Computed values

Formula	Case	Functional	Remark	IP [eV]
ordered In<sub>0.5</sub>Ga<sub>0.5</sub>S<sub>0.5</sub>Se<sub>0.5</sub>	two-dimensional (2D) nanosheet	PBE	-	5.9
TiPt<sub>2</sub>S<sub>2</sub>Se<sub>4</sub>	two-dimensional (2D) nanosheet, uniaxial strain of +2% parallel to the shortest primitive vector, no Poisson relaxation	SCAN	doubtful	6.0
WSeTe	two-dimensional (2D) nanosheet	LDA	-	5.1
WSe<sub>2</sub> (tungsten selenide)	two-dimensional (2D) nanosheet	PBEsol	-	5.2
AuBr (gold bromide)	two-dimensional (2D) nanosheet	PBEsol	-	5.3
SnPt2S2Te3Se	sheet, -2.4% uniaxial strain along a shortest lattice vector	PBEsol	doubtful	5.2
ordered W<sub>0.5</sub>Mo<sub>0.5</sub>S<sub>1.25</sub>Se<sub>0.75</sub>	two-dimensional (2D) nanosheet	LDA	doubtful	5.6
InS (indium sulfide)	two-dimensional (2D) nanosheet, using the InSe cell parameters	PBEsol	-	6.2